PET-OMAD-S (machine-learned potential) predicts that ordered AgIn₀.₅Al₀.₅S₀.₅Se₁.₅ [P1] (remark: without LO-TO splitting) has a highest optical phonon frequency at Γ of 400 1/cm.
PBEsol+D3 predicts that ordered Cd₀.₅Zn₀.₅Se [P3m1] (remark: without LO-TO splitting) has a highest optical phonon frequency at Γ of 232 1/cm.
LDA predicts that intermetallic Sr₃Ga [P4/mmm] (remark: without LO-TO splitting) has a highest optical phonon frequency at Γ of 126 1/cm.
PET-MAD-S 1.6 (machine-learned potential) gives Na₂BaBe₂F₈ (sodium barium beryllium fluoride) [R-3m] (remark: without LO-TO splitting) a highest optical phonon frequency at Γ of 852 1/cm.
PBEsol gives Rb₃AlF₆ (rubidium aluminum fluoride) [I4/m] (remark: without LO-TO splitting) a highest optical phonon frequency at Γ of 552 1/cm.
PET-OMat-S (machine-learned potential) predicts that intermetallic Ta₇Mo [I4/mmm] (remark: without LO-TO splitting) has a highest optical phonon frequency at Γ of 180 1/cm.
MACE-MPA-0 (machine-learned potential) predicts that intermetallic WMnFeZn [F-43m] (remark: without LO-TO splitting) has a highest optical phonon frequency at Γ of 228 1/cm.
PET-OMAD-S+D3(BJ) (machine-learned potential) gives C₁₇H₂₂B₁₀ [P-1] (pressure: 1.5 GPa) (remark: without LO-TO splitting) a highest optical phonon frequency at Γ of 3142 1/cm.
PET-OMat-S (machine-learned potential) gives LiTaRuSi (lithium tantalum ruthenium silicide) [F-43m] (remark: without LO-TO splitting) a highest optical phonon frequency at Γ of 459 1/cm.
PET-OMAD-S+D3(BJ) (machine-learned potential) predicts that La₃InTe₆ (lanthanum indium telluride) [R3m] (remark: without LO-TO splitting) has a highest optical phonon frequency at Γ of 168 1/cm.
MACE-MPA-0 (machine-learned potential) gives intermetallic TiRu₂Al₅ [Pmmm] (remark: without LO-TO splitting) a highest optical phonon frequency at Γ of 348 1/cm.
GFN1-xTB (tight binding) gives Pb₃MgSe₄ (lead magnesium selenide) [I4/mmm] (remark: without LO-TO splitting) a highest optical phonon frequency at Γ of 186 1/cm.
PET-OMAD-S (machine-learned potential) predicts that ordered Mo₀.₅W₀.₅SiC₂ [P3m1] (remark: without LO-TO splitting) has a highest optical phonon frequency at Γ of 792 1/cm.
MACE-MPA-0 (machine-learned potential) predicts that Hf₂Nb₂WC₅ (hafnium niobium tungsten carbide) [R3m] (remark: without LO-TO splitting) has a highest optical phonon frequency at Γ of 669 1/cm.
PET-OMat-S (machine-learned potential) predicts that LiCrSe₂ (lithium chromium selenide) [R-3m] (remark: without LO-TO splitting) has a highest optical phonon frequency at Γ of 275 1/cm.
PET-OMat-S (machine-learned potential) predicts that Ir₃PdGeSi₃ [R3] (remark: without LO-TO splitting) has a highest optical phonon frequency at Γ of 306 1/cm.
SevenNet-0 (machine-learned potential) gives Li₂NbVS₄ (lithium niobium vanadium sulfide) [P-6m2] (remark: without LO-TO splitting) a highest optical phonon frequency at Γ of 389 1/cm.
MACE-MPA-0 (machine-learned potential) gives Au3PO4 [P-43m] (remark: without LO-TO splitting) a highest optical phonon frequency at Γ of 844 1/cm.
SevenNet-0 (machine-learned potential) predicts that Mg7S3Te4 [R3m] (remark: without LO-TO splitting) has a highest optical phonon frequency at Γ of 349 1/cm.
MACE-MPA-0 (machine-learned potential) gives intermetallic Sc₃Fe₂Cu [P4/mmm] (remark: without LO-TO splitting) a highest optical phonon frequency at Γ of 202 1/cm.
PBEsol predicts that NbAu6Zn [P4/mmm] (remark: without LO-TO splitting) has a highest optical phonon frequency at Γ of 162 1/cm.
GFN1-xTB (tight binding) gives ordered AlP₀.₅As₀.₂₅Sb₀.₂₅ [P3m1] (remark: without LO-TO splitting) a highest optical phonon frequency at Γ of 416 1/cm.
optB88-vdW predicts that intermetallic LiNbRhTl [F-43m] (remark: without LO-TO splitting) has a highest optical phonon frequency at Γ of 377 1/cm.
PET-OMat-S (machine-learned potential) gives MnBi2O6 [P-31m] (remark: without LO-TO splitting) a highest optical phonon frequency at Γ of 518 1/cm.